DFT results

| Compound | Space group | System | Theory | Remark | Result |
|---|---|---|---|---|---|
| Ba2CoNiO5 | P4/mmm | - | DFT (PBEsol) | doubtful: it includes the strain energy of another functional's geometry | E_f -1.75 eV atom⁻¹ |
| scandium niobium gallium antimonide (ScNbGa2Sb2) | Pm, no. 6 | - | MACE-MPA-0 (machine-learned potential) | - | average volume per atom 20.0 Å^3/atom |
| molybdenum oxide (MoO3) | - | Ta(Mo) in a sheet, with 25% tantalum | DFT (PBEsol) | - | total spin magnetic moment of the cell 1 Bohr magnetons; maximum local spin moment 0.530 Bohr magnetons |
| Mo2S3Te | Pmn21, no. 31 | neutral V(Mo) (next to 3 S and 3 Te), 24 atoms per supercell | rev-vdW-DF2 | - | mean radial shift ⟨Δr⟩ of the defect's first neighbours (negative if inward) -0.091 Å; largest displacement of a host atom 0.366 Å |
| molybdenum germanide (MoGe) | P213, no. 198 | (001) face, 10.0 Å thick film | DFT (PBE) | - | density of electronic states g(E) within roughly 0.2 eV on either side of the Fermi level 0.703 states/eV per atom |
| InGa2P2As | Imm2 | - | DFT (PBE) | without LO-TO splitting | ω_max(Γ) 349 1/cm |
| CoIr2Si6 | P-3m1 | As substituting for Si (next to 4 Ir and 6 Si), 1 in 24 | MACE-MPA-0 (machine-learned potential) | - | substitution energy E_sub 0.85 eV |
| cadmium zinc selenide (Cd3ZnSe4) | P-43m, no. 215 | S(Se), on 1 of 16 sublattice sites | PBE+D3(BJ) | doubtful: it includes the strain energy of another functional's geometry | substitution energy E_sub -0.26 eV |
| rock-salt LuSe | Fm-3m | (110) surface, 7.8 Å film | DFT (PBEsol) | - | work function φ 3.32 eV |
| indium gallium aluminum arsenide (InGaAlAs3) | P3m1, no. 156 | - | HSE06 hybrid DFT | - | calculated Eg 0.83 eV |
| indium aluminum phosphide (In3AlP4) | I-42m, no. 121 | - | DFT (PBE) | - | E_f -0.33 eV atom⁻¹ |
| W2MoS4Se2 | - | Fe substituting for W (next to 6 S) in a sheet, 16.7% Fe | r2SCAN meta-GGA | - | total spin magnetic moment of the cell 2 Bohr magnetons; maximum local spin moment 1.552 Bohr magnetons |